Simulation summary

surface decomposition of CH3N(CH3)CH2CH(CH2)O* to CH3N(CH3)CH2CHCH2* + O* on the Al termination of θ-CuAl2(001)
functional: harmonic transition-state theory on rev-vdW-DF2
remark: this method missed its lab check on barriers
common logarithm of the rate constant of the back reaction in s⁻¹ per site, at 300 °C and unit coverages: 0.1